Computed values

Calculations on the As(Si)–Ga(Si) pair in α-quartz silica (charge +1, spin 1/2, about C1 symmetry, nucleus: O with 1 Si at 1.70 Å and 1 Ga at 1.94 Å, with the most spin) with HSE06 (remark: HSE06, which gave the structure, may spread the hole too far) yield a p-orbital spin population in the atom's PAW sphere of 0.677 electrons.
With HSE06-D3(BJ), we obtain for the band of the bend of CH bonded to two C and Ru (mixed with the C-C stretch of CH bonded to two C and Ru; the highest in wavenumber of 4 such; 2 modes per cell) at the reacting site after the step N-H* + RuCp2 → N-Ru(C5H5)* + CpH on β-Si3N4(0001) with 6.0 NH2/nm² and 6.0 NH/nm² (1.5 nm² surface cell) (remark: such values missed their lab check in r2SCAN+rVV10; the product may have lower forms) an intensity-weighted average harmonic wavenumber of 1447 cm⁻¹.
With HSE06, we obtain for an N vacancy near the interface of Si3N4 on the polar faces of GaN (0.8 Å into the GaN from interface 2 (N-face (000-1) GaN against Si3N4), site bonded to 3 Ga + 1 Si) (remark: one site in one model; not converged with the cell's size; this method missed its lab check) a vertical CTL from q = -1 to q = -2 with respect to the GaN VBM of 3.75 eV, a reorganization energy in the final charge state, q = -1 → -2 of 0.61 eV, a vertical CTL from q = -2 to q = -1 with respect to the GaN VBM of 2.44 eV, a reorganization energy in the final charge state, q = -2 → -1 of 0.71 eV and a total mass-weighted displacement, -1/-2 of 3.7 amu^½ Å.
Calculations on interstitial O in HfZrO4 (Pc) (net spin 1 μB at charge -1 and 0 μB at charge -2) with DD-r2SCAN + one-dimensional multiphonon theory with HSE06 coupling (remark: one charge is never the lowest (negative U); the host also self-traps holes; from an extrapolated curve; near or past the s-wave limit, so it only shows fast capture; depends on where the coupling is taken; such values missed their lab check badly, and real capture can be far faster) yield a direct nonradiative multiphonon hole capture cross section at T = 300 K, initial charge state -2 of 1.3e-14 cm².
Calculations on the F(O)–H(i) pair in zircon (ZrSiO4) (charge -1, spin 1/2, about C1 symmetry, nucleus: O with 1 Si at 1.65 Å and 2 Zr at 2.17 to 2.25 Å, 4.49 Å from the atom with the most spin) with r2SCAN on HSE06 geometries (remark: the sign means little, as η is near 1) yield a ¹⁷O quadrupole coupling constant of 2.94 MHz.
With r2SCAN, we obtain for a Ga atom (bonded to 5 O at 1.86 to 2.12 Å) in amorphous indium gallium oxide with an atomic In:Ga ratio of 1:2 (defect-free quenched configuration #4) (remark: such values missed their lab check; a learned potential made the glass) a ⁷¹Ga quadrupolar coupling constant C_Q of -24.1 MHz and a quadrupolar asymmetry parameter η_Q of 0.35.
With r2SCAN, we obtain for an O atom (bonded to 1 In, 1 Ga and 2 Zn; 2.65 Å from the defect) at an O vacancy with one H 4.2 Å away (charge -1; as H on metal; the missing O was bonded to 2 In, 1 Ga and 1 Zn; the metals nearest to the vacant site are In at 1.6 Å, In at 2.0 Å, Zn at 2.2 Å, Ga at 3.3 Å and Ga at 3.4 Å) in amorphous InGaZnO4 (remark: such values missed their lab check; a learned potential made the glass; metals trap two of the electrons, and in HSE06 such forms are almost never as stable as charge +1; the sign means little, as η is near 1) a ¹⁷O C_Q of 3.70 MHz and a quadrupolar asymmetry parameter η_Q of 0.93.
With DD-r2SCAN + one-dimensional multiphonon theory with HSE06 coupling, we obtain for N(O) in hexagonal lanthanum oxide (total magnetic moment 1 μB for q = +2 and 0 μB for q = +1) (remark: one charge is never the lowest (negative U); the host also self-traps holes; such values missed their lab check badly, and real capture can be far faster) a direct nonradiative multiphonon hole capture cross section at T = 300 K, initial charge state +1 of 4.9e-21 cm².
With PBE0-D3(BJ)/SMD//B3LYP-D4, we obtain for the aqueous In(OH)2(H2O)-AsH2 + HF reaction (In–As cleavage, InAs cluster model) (no further explicit waters, etchant at 1 mol/L, a second alternative to the lowest path found, a path on which the metal first binds the new group) (remark: this method missed its lab check; the metal has fewer neighbors than in many solids, so may react far more easily than its film; the metal may hold too few waters; ωB97M-V's barriers on metals are below measured ones) an activation free energy at 25 °C (largest rise from the reactants or any earlier minimum) of 115.2 kJ/mol.
Calculations on the aqueous reaction of NH3 with Si(NH2)3–NH2 (a molecular model of silicon nitride) to cleave the Si–N linkage (microsolvated by 3 extra waters, 1 mol/L etchant, associative route) with DLPNO-CCSD(T)/CBS//B3LYP-D4 plus ωB97M-V/SMD solvation (remark: this method missed its lab check; ωB97M-V's Si-N barriers are far below those from measured etch rates) yield an activation free energy at 25 °C (largest rise from the reactants or any earlier minimum) of 76.3 kJ/mol and a log10 of the Eyring rate constant per bond (s⁻¹) at 25 °C and 1 M etchant of -0.6.
Calculations on Zn(Ti) in antiferrodistortive strontium titanate (charge -1, spin 1/2, about C1 symmetry, nucleus: O with 1 Ti at 1.83 Å, 1 Zn at 2.06 Å and 3 Sr at 2.60 to 2.81 Å, 3.04 Å from the atom with the most spin) with r2SCAN on HSE06 geometries (remark: this charge is never the stable one; some of the distortion may be the host's own) yield a ¹⁷O quadrupole coupling constant of -1.17 MHz and a net unpaired spin inside the atomic Voronoi polyhedron of 0.022 electrons.
With r2SCAN+rVV10, we obtain for tetragonal P42/nmc HfO2 co-doped with Al on 3.12% of cation sites and H on 1.56% of anion sites (unstressed, disorder represented by a single Hf31AlO63H quasirandom cell) (remark: the tetragonal cell is distorted, and is tetragonal only on average) a mean Bader charge on Al atoms of 2.59 e, a mean Bader charge on Hf atoms of 2.73 e, a mean Bader charge on O atoms of -1.37 e and a mean Bader charge on H atoms of -0.63 e.